{"formula": "perovskite SrZrO3 with 1 Bi for Sr and 1 Na for Sr in 8 formula units", "case": "lowest arrangement found, stress-free, space group P1", "xc": "r2SCAN+rVV10", "remark": "not checked against measurements; functionals give different space groups", "average distance from Sr to its bonded neighbors [Å]": 2.650, "shortest nearest-neighbour bond length at Sr sites [Å]": 2.469, "effective coordination number (ECN) of strontium": 7.7, "Δr_max(Sr) from the ideal site [Å]": 0.26, "average distance from Bi to its bonded neighbors [Å]": 2.390, "shortest nearest-neighbour bond length at Bi sites [Å]": 2.274}